Simulation summary

| Compound | Symmetry | Case | Functional | Result | lab value |
|---|---|---|---|---|---|
| Ni4Ti5W | P4/mmm | - | PBEsol | ρ 8.036 g/cm3; ⟨dNN⟩ 2.598 Å; a-axis length 3.090 Å; cell length c 14.24 Å; average distance from the Ni site to its 8 nearest neighbors 2.595 Å | - |
| AuNb6Ti | Amm2 | - | r2SCAN | ρ 9.416 g/cm3; ⟨dNN⟩ 2.808 Å; a-axis length 3.349 Å; unit-cell edge length b 9.205 Å; cell length c 9.180 Å; average distance from the Ti site to its 14 nearest neighbors 3.028 Å | - |
| ordered PuSe0.25S0.75 | Pm-3m | biaxial ε∥ = +1.6%, (001) plane | PBEsol | ρ 10.68 g/cm3; ⟨dNN⟩ 2.787 Å; d_min(Pu–first shell) 2.787 Å; longest Pu bond length in the first coordination shell 2.834 Å; strain perpendicular to the (001) plane -0.083 % | - |
| Ga3NAs2 | Imm2 | - | r2SCAN | ρ 5.626 g/cm3; ⟨dNN⟩ 2.137 Å; a-axis length 3.740 Å; unit-cell edge length b 11.27 Å; cell length c 5.225 Å; first-shell ⟨d⟩ at the Ga site 2.043 Å | - |
| Au2Ta | Immm | - | r2SCAN | ρ 18.57 g/cm3; ⟨dNN⟩ 2.804 Å; a-axis length 2.936 Å; unit-cell edge length b 4.148 Å; cell length c 8.444 Å; average distance from the Au site to its 12 nearest neighbors 2.896 Å | - |
| BaAl | P-1 | - | r2SCAN | ρ 3.781 g/cm3; ⟨dNN⟩ 3.064 Å; a-axis length 6.499 Å; unit-cell edge length b 6.830 Å; cell length c 7.216 Å; average distance from the Al site to its 2 nearest neighbors 2.645 Å | BaAl (phase not stated): density = 3.924 g/cm³ (X-ray density) |
| CuNi2Zr | I4/mmm | - | r2SCAN | ρ 8.501 g/cm3; ⟨dNN⟩ 2.640 Å; a-axis length 3.817 Å; cell length c 7.298 Å; average distance from the Ni site to its 12 nearest neighbors 2.660 Å | - |
| MgSnSeTe | P63mc | - | r2SCAN+rVV10 | ρ 4.650 g/cm3; ⟨dNN⟩ 2.742 Å; a-axis length 4.220 Å; cell length c 16.19 Å; average distance from the Mg site to its 3 nearest neighbors 2.539 Å | - |
| MgGeN2 | R-3m | - | r2SCAN | ρ 3.747 g/cm3; ⟨dNN⟩ 1.822 Å; a-axis length 3.412 Å; cell length c 16.48 Å; average distance from the Mg site to its 6 nearest neighbors 2.239 Å | MgGeN2 (Pna21): density = 4.41 g/cm³ (X-ray density, X-ray powder diffraction) |
| Ir7Sn | Fm-3m | - | PBEsol | ρ 20.84 g/cm3; ⟨dNN⟩ 2.742 Å; a-axis length 7.757 Å; average distance from the Ir site to its 12 nearest neighbors 2.742 Å | - |
| Pt2Ta3TiV2 | I4mm | - | r2SCAN | ρ 14.17 g/cm3; ⟨dNN⟩ 2.718 Å; a-axis length 4.517 Å; cell length c 12.44 Å; average distance from the V site to its 14 nearest neighbors 2.900 Å | - |
| Ga7NP6 | I-4m2 | - | r2SCAN | ρ 4.347 g/cm3; ⟨dNN⟩ 2.289 Å; a-axis length 3.772 Å; cell length c 36.94 Å; average distance from the Ga site to its 4 nearest neighbors 2.305 Å | - |
| Ru2CuAl2Ga | I4/mmm | - | PBEsol | ρ 8.173 g/cm3; ⟨dNN⟩ 2.541 Å; a-axis length 4.304 Å; average distance from the Ru site to its 14 nearest neighbors 2.749 Å | - |
| AgO2Y | P63/mmc | - | HSE06 | ρ 5.761 g/cm3; ⟨dNN⟩ 2.114 Å; a-axis length 3.505 Å; cell length c 12.40 Å; average distance from the Y site to its 6 nearest neighbors 2.275 Å | - |
| Nb8CuNi3Pt12 | R-3m | - | r2SCAN | ρ 14.76 g/cm3; ⟨dNN⟩ 2.617 Å; a-axis length 10.44 Å; cell length c 11.87 Å; first-shell ⟨d⟩ at the Pt site 2.704 Å | - |
| MgGeO3 (magnesium metagermanate) | R3 | ordering with R3 symmetry, 88% of pairs unlike | HSE06 | ρ 5.085 g/cm3; ⟨dNN⟩ 1.902 Å; a-axis length 4.976 Å; cell length c 26.49 Å | MgGeO3 (ilmenite, R-3): density = 4.97 g/cm³ |
| F3Ge3O4Sb | R3 | - | r2SCAN+rVV10 | ρ 4.432 g/cm3; ⟨dNN⟩ 1.897 Å; a-axis length 12.34 Å; cell length c 3.927 Å; average distance from the Sb site to its 4 nearest neighbors 1.924 Å | - |
| AsBa2BiO2Te3 | Cm | - | r2SCAN | ρ 6.092 g/cm3; ⟨dNN⟩ 2.458 Å; a-axis length 14.51 Å; unit-cell edge length b 4.319 Å; cell length c 10.06 Å; ∠(a, c) of the conventional cell 122.7 ° | - |
| SmS2 (samarium disulfide) | P4/nmm | - | rVV10 | ρ 5.525 g/cm3; ⟨dNN⟩ 2.840 Å; a-axis length 3.941 Å; cell length c 8.298 Å; shortest interatomic distance involving Sm 2.866 Å | SmS2 (cubic): density = 5.66 g/cm³ |
| Ti2W2AgCu5 | P4mm | - | r2SCAN | ρ 10.44 g/cm3; ⟨dNN⟩ 2.594 Å; a-axis length 3.187 Å; cell length c 13.93 Å; first-shell ⟨d⟩ at the W site 2.816 Å | - |
| As2Ca4ClI | R-3m | ordering with R-3m symmetry, 20% of pairs unlike | r2SCAN | ρ 3.301 g/cm3; ⟨dNN⟩ 2.959 Å; a-axis length 4.759 Å; cell length c 72.73 Å | - |
| S4Se2WZr2 | P-6m2 | - | r2SCAN+D3(BJ) | ρ 5.400 g/cm3; ⟨dNN⟩ 2.559 Å; a-axis length 3.473 Å; cell length c 19.21 Å; average distance from the Zr site to its 6 nearest neighbors 2.557 Å | - |
| PtGeTe | Pca21 | - | r2SCAN | ρ 10.49 g/cm3; ⟨dNN⟩ 2.565 Å; a-axis length 6.290 Å; unit-cell edge length b 6.340 Å; cell length c 6.277 Å; average distance from the Te site to its 4 nearest neighbors 2.714 Å | - |
| SeTeZr | P1 | - | r2SCAN+D3(BJ) | ρ 5.795 g/cm3; ⟨dNN⟩ 2.751 Å; a-axis length 7.555 Å; unit-cell edge length b 7.656 Å; cell length c 7.761 Å | - |